Formula	Case	Method	Remark	Bond distance R(Ru–H) [Å]	d_min(Ru–Ru) [Å]	Ru-Ru bond length (max) [Å]
adsorbate-free Ru (0001) facet	surface Ru atom (bonded to 2 H and 9 Ru; level with the adsorbate-free surface's top heavy atom) beside reacted H2 (split into 2 × H (on Ru)), coverage = 0.99/nm2	r2SCAN+rVV10	other products may be lower	1.89	2.61	2.74